Computed values

We ran rev-vdW-DF2 on the reaction Ir(C2H4)2(Cp)* → Ir(cyclo[CCHCHCHCH])(C2H4)2* + H* on Ir(211) (remark: the barrier may be far too high, as the path may not begin at the reactant's lowest pose; it probably has a faster way to split) and found that its C-H distance in the transition state (breaking bond) is 1.42 Å, its magnitude of the transition state's imaginary frequency (rigid slab) is 760 cm-1, its net Bader charge on the adsorbate in the transition state is -0.30 e and its zero-point correction to the forward barrier is -0.07 eV.